When MgLa2O4 in I4/mmm (+0.8% biaxial strain in the (001) plane) is calculated with r2SCAN meta-GGA, the unit-cell parameter a is 3.919 Å, the lattice constant c is 12.45 Å, the density is 6.359 g/cm³, the mean nearest-neighbour (NN) spacing is 2.132 Å, the shortest O–X distance (X in the first shell) is 1.960 Å and the maximum first-shell bond length around oxygen is 2.312 Å.